{"compound": "3C-SiC", "space_group": "F-43m", "system": "B on C's site next to O on C's site", "method": "r2SCAN", "minimum energy found with respect to the nearest pair for charge +1 and defect–defect distance 4.36 Å [eV]": 0.42}
{"compound": "monoclinic HfO₂", "system": "F–vacancy complex (F_{O}–V_{O})", "method": "r2SCAN", "minimum energy found with respect to the nearest pair for charge +3 and defect–defect distance 3.95 Å [eV]": -0.11, "minimum energy found with respect to the nearest pair for charge +3 and defect–defect distance 3.99 Å [eV]": -0.15, "minimum energy found with respect to the nearest pair for charge +3 and defect–defect distance 4.76 Å [eV]": 0.01, "minimum energy found with respect to the nearest pair for charge +3 and defect–defect distance 4.99 Å [eV]": 0.00}
{"compound": "wurtzite GaN", "space_group": "P6₃mc", "system": "Cd–S complex (Cd_{Ga}–S_{N})", "method": "r2SCAN", "minimum energy found with respect to the nearest pair for charge 0 and defect–defect distance 3.23 Å [eV]": -0.09, "minimum energy found with respect to the nearest pair for charge 0 and defect–defect distance 3.73 Å [eV]": 0.11, "minimum energy found with respect to the nearest pair for charge 0 and defect–defect distance 3.74 Å [eV]": 0.17, "minimum energy found with respect to the nearest pair for charge 0 and defect–defect distance 4.54 Å [eV]": 0.25}
{"compound": "monoclinic ZrO2", "space_group": "P21/c", "system": "Ga on Zr's site next to Sc on Zr's site", "method": "r2SCAN", "minimum energy found with respect to the nearest pair for charge -2 and defect–defect distance 4.56 Å [eV]": 0.01}
{"compound": "zinc-blende GaAs", "system": "Cu–Si complex (Cu_{Ga}–Si_{Ga})", "method": "r2SCAN", "minimum energy found with respect to the nearest pair for charge -1 and defect–defect distance 5.67 Å [eV]": 0.18}
{"compound": "sapphire (Al₂O₃)", "system": "Mg–Si complex (Mg_{Al}–Si_{Al})", "method": "r2SCAN", "minimum energy found with respect to the nearest pair for charge 0 and defect–defect distance 3.85 Å [eV]": 0.23}
{"compound": "Ge-I", "system": "P–P complex (P_{Ge}–P_{Ge})", "method": "r2SCAN", "minimum energy found with respect to the nearest pair for charge +2 and defect–defect distance 4.01 Å [eV]": -0.40, "minimum energy found with respect to the nearest pair for charge +2 and defect–defect distance 4.71 Å [eV]": -0.48, "minimum energy found with respect to the nearest pair for charge +2 and defect–defect distance 5.68 Å [eV]": -0.49}
{"compound": "2H-AlN", "system": "B–C complex (B_{Al}–C_{N})", "method": "r2SCAN", "minimum energy found with respect to the nearest pair for charge -1 and defect–defect distance 3.08 Å [eV]": 0.78, "minimum energy found with respect to the nearest pair for charge -1 and defect–defect distance 3.64 Å [eV]": 0.53, "minimum energy found with respect to the nearest pair for charge -1 and defect–defect distance 4.37 Å [eV]": 0.44}
{"compound": "diamond cubic Si", "system": "Zn–vacancy complex (Zn_{Si}–V_{Si})", "method": "r2SCAN", "minimum energy found with respect to the nearest pair for charge -2 and defect–defect distance 4.52 Å [eV]": 1.54, "minimum energy found with respect to the nearest pair for charge -2 and defect–defect distance 5.45 Å [eV]": 1.55}
{"compound": "monoclinic Ga₂O₃", "system": "C–Hf complex (C_{O}–Hf_{Ga})", "method": "r2SCAN", "minimum energy found with respect to the nearest pair for charge -1 and defect–defect distance 3.64 Å [eV]": -0.25}
{"compound": "2H-MoS₂", "space_group": "P6₃/mmc", "system": "Cl–Ta complex (Cl_{S}–Ta_{Mo})", "method": "r2SCAN", "minimum energy found with respect to the nearest pair for charge 0 and defect–defect distance 3.98 Å [eV]": 0.23, "minimum energy found with respect to the nearest pair for charge 0 and defect–defect distance 4.61 Å [eV]": 0.45, "minimum energy found with respect to the nearest pair for charge 0 and defect–defect distance 5.08 Å [eV]": 0.24}